Computed values

Task: estimate the PBEsol result for a (110) slab of LaAlGe (about 8 Å thick, with Ga for the outermost Al).
Answer: mean nearest-neighbour distance 2.676 angstrom, thickness d from the bottommost to the topmost atom 6.007 angstrom and distance from a substituted site to the nearest host atom in the film 2.506 angstrom

Task: estimate the PBEsol result for the (001) surface of monoclinic Pt2GeSi in P21/c, #14 (7.3 Å film).
Answer: mean nearest-neighbour distance 2.397 angstrom, film thickness (nucleus to nucleus) 5.825 angstrom and minimum nearest-neighbour distance 2.343 angstrom

Task: estimate the PBEsol result for a (0001) slab of TaMo4 (about 14 Å thick ({111} on the underlying cubic axes), with W for the outermost Mo).
Answer: mean nearest-neighbour distance 2.622 angstrom, thickness d from the bottommost to the topmost atom 12.13 angstrom and distance from a substituted site to the nearest host atom in the film 2.461 angstrom

Q: What does LDA give for the (11-20) surface of Sn2CGe in R3m (3.9 Å film)?
A: The mean nearest-neighbour distance is 2.197 angstrom, the film thickness (nucleus to nucleus) is 3.220 angstrom and the minimum nearest-neighbour distance is 2.048 angstrom.

Q: What does PBE+D3(BJ) give for a nanosheet of orthorhombic SiP2 in Pbam, #55 (1 layer)?
A: The mean nearest-neighbour distance is 2.258 angstrom, the thickness d from the bottommost to the topmost atom is 5.581 angstrom, the unit-cell edge length a is 3.438 angstrom and the lattice constant b is 9.739 angstrom.

Task: estimate the PBEsol result for the (001) surface of orthorhombic CoB in Pnma, #62 (5.8 Å film).
Answer: mean nearest-neighbour distance 1.884 angstrom, film thickness (nucleus to nucleus) 4.571 angstrom and minimum nearest-neighbour distance 1.726 angstrom

Q: What does r2SCAN give for the (111) surface of CaF2 in Fm-3m (9.4 Å film)?
A: The mean nearest-neighbour distance is 2.344 angstrom, the film thickness (nucleus to nucleus) is 7.855 angstrom and the minimum nearest-neighbour distance is 2.339 angstrom.

Q: What does PBE give for the (11-20) surface of rhombohedral CdSnP2 in R3m, #160 (4.2 Å film)?
A: The mean nearest-neighbour distance is 2.476 angstrom, the film thickness (nucleus to nucleus) is 2.940 angstrom and the minimum nearest-neighbour distance is 2.449 angstrom.

Q: What does PBEsol give for the (101) surface of tetragonal CoNiSi4 in P4/mmm, #123 (12.3 Å film)?
A: The mean nearest-neighbour distance is 2.286 angstrom, the film thickness (nucleus to nucleus) is 10.64 angstrom and the minimum nearest-neighbour distance is 2.253 angstrom.

Q: What does PBE give for the (11-20) surface of InTiAs2 in P3m1 (8.4 Å film)?
A: The mean nearest-neighbour distance is 2.577 angstrom, the film thickness (nucleus to nucleus) is 6.473 angstrom and the minimum nearest-neighbour distance is 2.490 angstrom.

Q: What does PBE give for the (110) surface of tetragonal FePt2Ni in P4/mmm, #123 (5.8 Å film)?
A: The mean nearest-neighbour distance is 2.626 angstrom, the film thickness (nucleus to nucleus) is 3.769 angstrom and the minimum nearest-neighbour distance is 2.608 angstrom.

Task: estimate the PBEsol result for the (100) surface of monoclinic Au5CuSn6 in C2/m, #12 (6.6 Å film).
Answer: mean nearest-neighbour distance 2.722 angstrom, film thickness (nucleus to nucleus) 4.918 angstrom and minimum nearest-neighbour distance 2.664 angstrom

Q: What does PBE give for the (110) surface of chalcopyrite CuGaSe2 in I-42d, #122 (4.0 Å film)?
A: The mean nearest-neighbour distance is 2.373 angstrom, the film thickness (nucleus to nucleus) is 2.845 angstrom and the minimum nearest-neighbour distance is 2.350 angstrom.

Q: What does PBE give for the (11-20) surface of hexagonal VMoN2 in P-6m2, #187 (8.5 Å film)?
A: The mean nearest-neighbour distance is 2.042 angstrom, the film thickness (nucleus to nucleus) is 6.872 angstrom and the minimum nearest-neighbour distance is 1.937 angstrom.

Task: estimate the PBEsol result for a (100) slab of Ba4Sr (about 11 Å thick ({210} on the underlying cubic axes), with La for the outermost Ba).
Answer: mean nearest-neighbour distance 3.932 angstrom, thickness d from the bottommost to the topmost atom 8.125 angstrom and distance from a substituted site to the nearest host atom in the film 3.729 angstrom

Task: estimate the PBEsol result for the (001) surface of tetragonal NiCu in P4/nmm, #129 (14.1 Å film).
Answer: mean nearest-neighbour distance 2.453 angstrom, film thickness (nucleus to nucleus) 12.23 angstrom and minimum nearest-neighbour distance 2.431 angstrom

Task: estimate the PBE result for the (010) surface of W3SiGe5 in Fmm2 (21.2 Å film).
Answer: mean nearest-neighbour distance 2.622 angstrom, film thickness (nucleus to nucleus) 19.15 angstrom and minimum nearest-neighbour distance 2.497 angstrom

Q: What does rVV10 give for a nanosheet of rhombohedral C in R-3m, #166 (4 layers)?
A: The mean nearest-neighbour distance is 1.426 angstrom, the thickness d from the bottommost to the topmost atom is 10.57 angstrom and the mean interlayer d-spacing is 3.525 angstrom.

Task: estimate the r2SCAN+D3(BJ) result for a sheet of AsPTe3 in C2/m (1 layer).
Answer: mean nearest-neighbour distance 2.639 angstrom, thickness d from the bottommost to the topmost atom 5.996 angstrom, unit-cell edge length a 3.922 angstrom and lattice constant b 10.00 angstrom

Q: What does PBEsol give for the (001) surface of orthorhombic LaTiGe2 in Cmcm, #63 (6.2 Å film)?
A: The mean nearest-neighbour distance is 2.707 angstrom, the film thickness (nucleus to nucleus) is 4.504 angstrom and the minimum nearest-neighbour distance is 2.512 angstrom.

Q: What does r2SCAN+D3(BJ) give for a nanosheet of monoclinic HfSSe in P2/m, #10 (2 layers)?
A: The mean nearest-neighbour distance is 2.578 angstrom, the thickness d from the bottommost to the topmost atom is 9.296 angstrom and the mean interlayer d-spacing is 6.099 angstrom.

Task: estimate the PBEsol result for the (11-20) surface of MgZnSe2 in P3m1 (8.2 Å film).
Answer: mean nearest-neighbour distance 2.433 angstrom, film thickness (nucleus to nucleus) 6.695 angstrom and minimum nearest-neighbour distance 2.365 angstrom

Task: estimate the PBE result for the (100) surface of FeNi4 in C2/m (10.8 Å film).
Answer: mean nearest-neighbour distance 2.447 angstrom, film thickness (nucleus to nucleus) 9.850 angstrom and minimum nearest-neighbour distance 2.411 angstrom

Q: What does PBEsol give for the (101) surface of tetragonal W2B in I4/mcm, #140 (9.0 Å film)?
A: The mean nearest-neighbour distance is 2.313 angstrom, the film thickness (nucleus to nucleus) is 7.400 angstrom and the minimum nearest-neighbour distance is 2.280 angstrom.